First-principles data

Formula, Space group, Theory, Result
CuLa3SiSe7, P6_3, HSE06, calculated E_g (direct) 2.50 eV; bandgap calculated with spin–orbit coupling (SOC) 2.19 eV
H4OF2, P2_1/c, r2SCAN + spin-orbit coupling, r²SCAN energy gap with spin-orbit interaction 8.04 eV
C15H19N, P-1, r2SCAN+rVV10, hole eff. mass (3° from a) 2.3 m0; hole effective mass along a direction 9° from [011] 39 m0
SrAgBeF5, Cmcm, r²SCAN, energy above the convex hull 72 meV/atom; cohesion energy 4.77 eV/atom; density ρ 4.03 g/cc
Pr2SiO7C, P-1, r²SCAN, formation energy per atom -3.04 eV/atom
SnCuBa2S5, Cmc2_1, r2SCAN+rVV10, occupation n_5p per Ba atom 6.0; occupied Ba 5p band centre relative to E_F -12.12 eV; occupation n_3d per Cu atom 9.5; occupied Cu 3d band centre relative to E_F -2.35 eV; occupation n_5s per Sn atom 1.2; occupied Sn 5s band centre relative to E_F -8.01 eV
SnCoLu, Pnma, r²SCAN, mean combined spin moment of each Co atom and the polarization it induces 1.21 μ_B
CsCl-type RuPu, Pm-3m, r²SCAN, ε_1 at 633 nm -2.2; imaginary permittivity ε″ at 633 nm 20
UTlK2Cl6, C2/m, r2SCAN+U, formation energy per atom -2.02 eV/atom
CoPd3In2Se6, P-3m1, r²SCAN, Fermi-level DOS projected onto Co 3d orbitals (per eV per Co atom) 0.43; Fermi-level DOS projected onto Pd 4d orbitals (per eV per Pd atom) 0.11; Fermi-level DOS projected onto In 5s orbitals (per eV per In atom) 0.26; Fermi-level DOS projected onto In 5p orbitals (per eV per In atom) 0.095; Fermi-level DOS projected onto Se 4p orbitals (per eV per Se atom) 0.13
CaAgAuAl2, Imm2, r²SCAN, ρλ along the worst axis 12.5 ×10⁻¹⁶ Ω m²
Cu2Mg4Ca, Cmmm, r²SCAN, bandwidth of hyperbolic dispersion 0.00 eV; avg. Im ε_inter for λ from 800 to 2500 nm 33
Rh5NbTi2, Pbam, r²SCAN, Fermi-level DOS projected onto Ti 3d orbitals (per eV per Ti atom) 0.34; Fermi-level DOS projected onto Nb 4d orbitals (per eV per Nb atom) 0.58; Fermi-level DOS projected onto Rh 4d orbitals (per eV per Rh atom) 0.29
NbCrO4, Pbcn, r2SCAN+U, CBM effective mass 3.20 m0
Sr2Au5Al, I4mm, r²SCAN, interband contribution to ε_2 at 0.5 eV 51; interband contribution to ε_2 at 0.75 eV 34; interband contribution to ε_2 at 1 eV 25; interband contribution to ε_2 at 1.25 eV 23; interband contribution to ε_2 at 1.5 eV 18; interband contribution to ε_2 at 2 eV 21
double perovskite TaLa2LiO6, -, r²SCAN, unsigned quadrupole coupling constant (QCC) of La 58.1 MHz; frequency of the uppermost La NQR line 12.4 MHz; electric field gradient (EFG) V_zz at tantalum nuclei -3.99 ×10²¹ V/m²; Ta quadrupolar asymmetry parameter η_Q 0.98; unsigned quadrupole coupling constant (QCC) of Ta 306 MHz; frequency of the uppermost Ta NQR line 58.8 MHz